Simulation summary

| Crystal | Symmetry | Case | Theory | Strain energy [meV atom⁻¹] | Applied uniaxial stress (σ > 0 for tension) [GPa] |
|---|---|---|---|---|---|
| BeCdO2 | I-42d | +1% uniaxial strain along [100] | MACE-MPA-0 (machine-learned potential) | 0.432 | 1.292 |